Computed values

The reaction C2H4(g) → C2H4* (addition to dangling bonds; one C atom bonds to each site) at the two atoms of one dimer (bare Ge and bare Ge) on Si(001)-(2×1):Cl surface, apart from the reacting sites (2.36 nm² supercell) was studied in r2SCAN+rVV10, where its TS bond distance C-Ge, shorter of the two bonds formed in the reaction equals 2.16 Å, its TS bond distance C-Ge, longer of the two bonds formed in the reaction equals 2.86 Å and its lower bound on ν‡ (imaginary mode, absolute value) equals 150 cm-1.